Calculated properties

| formula | functional | remark | ΔH‡(298 K) relative to separated reactants on the doublet surface [kJ/mol] |
|---|---|---|---|
| bimolecular gas-phase abstraction step CF$_{3}$ + Sn(CH$_{3}$)$_{4}$ → CHF$_{3}$ + Sn(CH$_{2}$)(CH$_{3}$)$_{3}$ | PBE0-D3(BJ)//ωB97X-D3(BJ) | the same calculation in ωB97M-V missed its lab check on activation energies | 25.2 |